DFT results

Compound; Functional; Remark; D(0 K) [eV]
gas-phase fragmentation of the Ru(C₂H₄)⁻ anion to Ru⁻ + C₂H₄; ωB97M-V//ωB97X-D3(BJ); "not checked against measurements; spin-contaminated; an atom's spin-orbit lowering may be too small"; 0.99
gas-phase dissociation MoOCl(OEt)⁺ → MoCl(OEt)⁺ + O; ωB97M-V//ωB97X-D3(BJ); not checked against measurements; 5.77
the gas-phase dissociation Rh(OAc)3⁺ → Rh(OAc)2 + OAc⁺ (rearranged); ωB97M-V//ωB97X-D3(BJ); "not checked against measurements; far from the other functionals"; 1.66
gas-phase dissociation SiPhF2⁺ → SiF2 + Ph⁺; ωB97M-V//ωB97X-D3(BJ); not checked against measurements; 3.14